Calculated properties

| Crystal | Space group | Functional | Volume [Å³/atom] |
|---|---|---|---|
| Nb4C3Br2 | P-3m1 | vdW-DF3-opt2 | 14.7 |
| O16 Sn3 Ti5 | P-4m2, tetragonal | r2SCAN+U | 12.3 |